Simulation summary

## monoclinic GaAlBAs3 (Cm), (010) surface plane, slab thickness = 9.4 Å
DFT (PBEsol) results
ionization potential: 5.1 eV

## hexagonal TiNb3S6 (P6_322), Ti-site vanadium, sublattice concentration 1/4
DFT (PBEsol) results
density of states within about 0.4 eV of the Fermi level: 0.274 states/eV per atom
spin polarisation near the Fermi level: 68.95 %
net spin moment of the cell: 5.056 μB
largest spin moment on one atom: 1.646 μB

## SrCaGe (F-43m), Na substituting for Ca, 1 in 8
HSE06 hybrid DFT results
calculated gap between filled and empty levels: 0.000 eV
largest spin moment on one atom: 0.083 μB

## tetragonal Ti2Pd2Ag (P4/mbm), (100) surface plane, slab thickness = 11.1 Å
HISS results
density of states within about 0.2 eV of the Fermi level: 0.588 states/eV per atom

## trigonal Al2BPAs2 (P3m1), (11-20) surface plane, slab thickness = 7.5 Å
HSE06 hybrid DFT results
remark: doubtful: it includes the strain energy of another functional's geometry
surface energy: 0.5 J/m²

## tetragonal SrGaAlSe4 (P4/nbm), (100) surface plane, slab thickness = 3.8 Å
DFT (PBEsol) results
ionization potential: 5.8 eV

## monoclinic YRh2PtB (P2/m), Y-site La (LaY), sublattice concentration 1/6
r2SCAN+SOC results
density of states within about 0.4 eV of the Fermi level: 0.144 states/eV per atom

## rhombohedral SbSe2 (R-3m), nanosheet, 1L nanosheet
PBEsol+D3(BJ) results
work function: 5.3 eV

## monoclinic Cs2Cd2SPo2 (C2/m), neutral native Cd interstitial (Cd_{i}), vs. pure elements, 28 atoms/cell
r2SCAN meta-GGA results
formation energy: 1.4 eV

## monoclinic LaAlTaNbO8 (P2)
r2SCAN meta-GGA results
remark: doubtful: the cell and its end members may not have kept one structure
energy of mixing from LaAlTa2O8 and LaAlNb2O8 in the P2 structure: -1.331 meV/atom

## trigonal Pd2Au7 (P-31m), Au-site In (InAu) (next to 6 Au and 6 Pd), sublattice concentration 1/21
PET-OMat-S (machine-learned potential) results
substitution energy: -1.0 eV

## monoclinic Pd2NiSi4 (C2/m)
r2SCAN meta-GGA results
volume: 15 Å³ per atom

## rhombohedral Sc3In2Ga2N7 (R3m), N-site Si (SiN) (site 3 of 7), with 14.3% silicon
DFT-LDA results
calculated gap between filled and empty levels: 0.000 eV

## monoclinic Ba2ScP2 (C2/c), neutral interstitial N (N_{i}), vs. pure elements, 30 atoms/cell
r2SCAN+SOC results
remark: doubtful: it includes the strain energy of another functional's geometry
formation energy: -1.1 eV

## monoclinic indium oxide (C2/m), (001) surface plane, slab thickness = 6.6 Å
r2SCAN meta-GGA results
mean distance to the nearest neighbour: 2.149 Å
distance between the film's outermost nuclei: 4.458 Å
shortest distance between two atoms: 2.101 Å

## tetragonal platinum(II) sulfide (P4_2/m)
DFT-LDA results
calculated gap between filled and empty levels: 0.162 eV

## trigonal Cd3S2Te (P3m1), (11-20) surface plane, slab thickness = 10.7 Å
HISS+SOC results
calculated smallest direct gap: 2.119 eV

## orthorhombic LaLu3Cr4C2Si4 (Amm2)
PET-OMat-S (machine-learned potential) results
shear modulus (Hill average): 71.61 GPa
Young's modulus (Hill average): 174.7 GPa
highest zone-centre vibration of the computed cell: 638.7 cm⁻¹
energy of mixing from La2Cr2CSi2 and Lu2Cr2CSi2 in the I4/mmm structure: 26.89 meV/atom
Poisson's ratio (Hill average): 0.220
longitudinal speed of sound in a polycrystal: 5.203 km/s

## tetragonal K2CuO2 (I4/mmm), (110) surface plane, slab thickness = 10.9 Å
r2SCAN meta-GGA results
largest spin moment on one atom: 0.437 μB

## Cd2Hg4Zn6Te5Se7 (C2)
r2SCAN meta-GGA results
formation energy: -0.5 eV per atom

## triclinic FeAu2Ag6 (P-1)
DFT (PBEsol) results
lattice constant a: 3.950 Å
lattice constant b: 6.317 Å
lattice constant c: 6.502 Å
density: 12.46 g/cm³
mean distance to the nearest neighbour: 2.777 Å
mean distance from Fe to its 12 nearest neighbours: 2.815 Å

## trigonal NaLi2LaP2 (P-3m1), (11-20) surface plane, slab thickness = 6.4 Å
DFT (PBEsol) results
ionization potential: 3.8 eV

## trigonal NiAu2Sb6 (P-31m), neutral native Sb interstitial (Sb_{i}), vs. pure elements, 27 atoms/cell
DFT-LDA results
remark: doubtful: it includes the strain energy of another functional's geometry
formation energy: 0.3 eV

## LaCuSe2 (P21/c), P substituting for Se (3-fold site), 1 in 16
r2SCAN+D3(BJ) results
remark: doubtful
net spin moment of the cell: 0.407 μB
largest spin moment on one atom: 0.072 μB

## hexagonal Sc3RhIn3Sn2 (P-62m), (10-10) surface plane, slab thickness = 6.3 Å
PBEsol+DMFT results
calculated band gap: 0.0 eV

## monoclinic MgLi2SiSe2S2 (C2)
optB88-vdW results
hole mass (harmonic mean over directions): 1.391 m_e
shear modulus (Hill average): 17.50 GPa
Young's modulus (Hill average): 45.98 GPa
highest zone-centre vibration of the computed cell: 498.9 cm⁻¹
energy of mixing from MgLi2SiS4 and MgLi2SiSe4 in the I-42m structure: 1.948 meV/atom
Poisson's ratio (Hill average): 0.314

## BaCa3Pd (I4mm), Au substituting for Pd, 1 in 5
r2SCAN meta-GGA results
lattice constant a: 5.811 Å
lattice constant c: 11.93 Å
mean distance from the doped site to its 6 nearest neighbours: 2.984 Å
change in volume per atom: 0.977 %

## MgSc2N (P63/mmc), (10-10) surface, 11.1 Å film
DFT (PBEsol) results
work function: 3.1 eV

## NbVC (P3m1)
r2SCAN-L results
density of states within about 0.4 eV of the Fermi level: 0.580 states/eV per atom

## rhombohedral MgPt3O8 (R-3m), nanosheet, 1L nanosheet
r2SCAN+D3(BJ) results
mean distance to the nearest neighbour: 1.994 Å
height between the outermost atoms: 1.971 Å
lattice constant a: 6.161 Å

## tetragonal Zr3Pd5 (P4/mmm)
PET-MAD-S 1.6 (machine-learned potential) results
volume: 18 Å³ per atom

## tetragonal PdPtCu2 (P4/mmm)
r2SCAN meta-GGA results
remark: doubtful: the cell and its end members may not have kept one structure
energy of mixing from PdCu and PtCu in the Pm-3m structure: -14.27 meV/atom